MACE-MPA-0 (machine-learned potential) gives a (100) slab of Co3PdGe4 (C2/m) (17.3 Å thick film) a γ_surf of 1.8 J m⁻².
revPBE gives a (10-10) slab of hexagonal close-packed Al (4.9 Å thick film) a WF of 3.9 eV. Measurements on Al (fcc, Fm-3m) find a work function of 4.19 eV.
HSE06 predicts that a sheet of InGaSTe (remark: doubtful) has a conduction band minimum below the vacuum level of 4.2 eV.
PBE+D3 predicts that the (010) surface of BaPSe3 (P21/c) (12.2 Å film) (remark: doubtful: it includes the strain energy of another functional's geometry) has a γ_surf of 0.5 J m⁻².
GGA-PBEsol predicts that Au_Co in Fe6CoPt (P4/mmm) (1/4 substitution) has a cell parameter a of 4.048 Å, a unit-cell edge length c of 5.871 Å, a doped-site bond distance d_avg, averaged over the 8 nearest neighbours of 2.536 Å and a relative change in volume per atom of 2.050 %.
PBE+D3(BJ) gives a sheet of Ga2TeSe (Cm) (2-layer-thick film) an energy of cleavage of 0.3 J m⁻².
GLLB-SC predicts that ZnSn3O4 (I4mm) has an electron effective mass m* of 0.36 m0.
GGA-PBEsol predicts that P_Se in NaCl-type YSe (P doping level: 25%) (remark: doubtful) has a DOS within ~0.4 eV of EF of 0.427 states/eV per atom.
GGA-PBE predicts that a (11-20) slab of AuGaAl (R-3m) (4.3 Å thick film) has a WF of 4.3 eV.
HSE06@PBE predicts that a sheet of Sb2S3 (C2/m) (1 layer) has a VBM depth below vacuum of 6.5 eV.
rev-vdW-DF2 predicts that V_Te^0 (site 3 of 4) in WMoSe2Te2 (P3m1) (supercell size: 36 atoms) has an average nearest-neighbor outward relaxation at the defect site of -0.213 Å and a maximum displacement of a host atom from its unrelaxed position of 0.248 Å.
GGA-PBEsol predicts that Sr_i^0 in SrAl4O7 (C2/c) (supercell size: 24 atoms) has a maximum displacement of a host atom from its unrelaxed position of 1.544 Å.